AlB2 (aluminum diboride) in P6/mmm, #191, dilute Cu impurity by r²SCAN (remark: it replaces Al) → dissolution enthalpy under solute-saturated conditions 1.08 eV, volume change -0.4 Å³ per solute atom
vanadium selenide V5Se4 in C2/m, #12, dilute Al impurity by r²SCAN (remark: it replaces V) → dissolution enthalpy under solute-saturated conditions 1.89 eV, volume change 1.4 Å³ per solute atom
yttrium copper oxide YCu6O8 in Fm-3m, #225, dilute Ti impurity by r²SCAN (remark: it replaces Y) → dissolution enthalpy under solute-saturated conditions 0.99 eV, volume change -11.2 Å³ per solute atom
YNi2Ge2 in I4/mmm, dilute La solute by r²SCAN (remark: it replaces Y) → dissolution enthalpy under solute-saturated conditions 0.12 eV, volume change 6.4 Å³ per solute atom
alpha-iron disilicide, dilute Sc impurity by r²SCAN (remark: it replaces Si) → dissolution enthalpy under solute-saturated conditions 2.20 eV, volume change 9.6 Å³ per solute atom
SrPd2Sb2 in P4/nmm, dilute Ir solute by r²SCAN (remark: it replaces Pd) → dissolution enthalpy under solute-saturated conditions 0.05 eV, volume change -3.4 Å³ per solute atom
IrO2 in P42/mnm, dilute Ti solute on Ir's site by r²SCAN → dissolution enthalpy under solute-saturated conditions 0.49 eV, volume change -0.5 Å³ per solute atom
antiperovskite Mn3NSn, dilute Ir impurity by r²SCAN (remark: it replaces Sn) → dissolution enthalpy under solute-saturated conditions 1.12 eV, volume change -8.4 Å³ per solute atom
W5Si3 (pentatungsten trisilicide) in I4/mcm, #140, dilute boron atom occupying a silicon lattice site (B(Si)) by r²SCAN → dissolution enthalpy under solute-saturated conditions 0.63 eV, volume change -6.1 Å³ per solute atom
SrCu4Sn2 intermetallic in I4/mcm, #140, dilute Ru impurity by r²SCAN (remark: it replaces Cu) → dissolution enthalpy under solute-saturated conditions 0.50 eV, volume change 3.0 Å³ per solute atom
Zr2Si (dizirconium silicide) in I4/mcm, #140, dilute Cu impurity by r²SCAN (remark: it replaces Si) → dissolution enthalpy under solute-saturated conditions 0.35 eV, volume change -0.2 Å³ per solute atom
chromium palladium nitride Cr3PdN in P-4m2, #115, dilute Si impurity by r²SCAN (remark: it replaces Pd) → dissolution enthalpy under solute-saturated conditions 1.16 eV, volume change -2.0 Å³ per solute atom